DFT results

rutile SnO2, indium–indium defect pair (In(Sn)–In(Sn)), charge -1, spin 1/2, about Cs symmetry, nucleus: Sn with 6 O at 2.01 to 2.12 Å, 2.12 Å from the atom with the most spin
functional: PBEsol on HSE06 geometries
remark: the isotropic part lacks core polarization
a_iso(¹¹⁹Sn): 162 MHz
A_dip(¹¹⁹Sn) (A∥ = A_iso + 2A_dip): 3.75 MHz

monoclinic HfO2, magnesium–tin defect pair (Mg(Hf)–Sn(Hf)), charge -1, spin 1/2, about C1 symmetry, nucleus: Sn with 7 O at 2.04 to 2.36 Å, part of the defect, 2.21 Å from the atom with the most spin
functional: r2SCAN on HSE06 geometries
remark: this charge is never the stable one; the isotropic part lacks core polarization
a_iso(¹¹⁹Sn): 133 MHz
A_dip(¹¹⁹Sn) (A∥ = A_iso + 2A_dip): 4.49 MHz

zinc-blende Si0.5Ge0.5, tin–vacancy defect pair (Sn(Ge)–V(Si)), an ordered alloy, charge -1, spin 1/2, about Cs symmetry, nucleus: Sn with 3 Si at 2.73 Å and 3 Ge at 2.94 to 3.02 Å, part of the defect, 3.02 Å from the atom with the most spin
functional: DD-PBE0 on HSE06 geometries
remark: sensitive to the k-mesh; rough, as it's sensitive to the k-mesh; the isotropic part lacks core polarization
a_iso(¹¹⁹Sn): 158 MHz
A_dip(¹¹⁹Sn) (A∥ = A_iso + 2A_dip): -9.10 MHz

diamond cubic Si (Fd-3m), Au on Si's site next to Sn on Si's site, charge 0, spin 1/2, about Cs symmetry, nucleus: Sn with 3 Si at 2.54 to 2.55 Å and 1 Au at 2.67 Å, part of the defect, 3.83 Å from the atom with the most spin
functional: PBEsol on HSE06 geometries
remark: the isotropic part lacks core polarization
a_iso(¹¹⁹Sn): 39.8 MHz
A_dip(¹¹⁹Sn) (A∥ = A_iso + 2A_dip): 8.36 MHz